Computed values

bare Ge(100), with buckled dimers (p(2×2)), surface Ge atom (bonded to 3 Ge, and to Cl of the adsorbate; 0.6 Å below the adsorbate-free surface's top heavy atom; one of 2 alike) beside the adsorbed product of the step ZrCl4 → ZrCl3* + Cl*, coverage 0.78 per nm² by HSE06 ΔSCF on r²SCAN+rVV10 geometries (remark: its lab check passed, but had no case like this; a 3p hole stands in for the 3d one; the product may have lower forms) => Ge 3d5/2 core ionization energy (relative to the vacuum level of the surface with no adsorbate, calibrated using one experimental peak) 34.32 eV, Ge 3d5/2 BE shift from the substrate signal 0.50 eV